First-principles data

| formula | symmetry | functional | enthalpy of mixing ΔH_mix from the P4/nmm end members LaOI and YOI [meV/atom] |
|---|---|---|---|
| LaY3O4I4 | I4mm | vdW-DF-cx | 13.60 |